crystal, case, theory, remark, segregation energy from a substitutional site in bulk WSi2 (negative if bound) [eV]
carbon substituted for silicon at the (114)[11̄0] symmetrical tilt grain boundary in C11b-structured WSi₂, "substituting for Si 0.2 Å from the boundary plane, one solute atom per 0.82 nm²", r2SCAN, not checked against measurements; the solute relaxes over 1 Å off that site, -2.15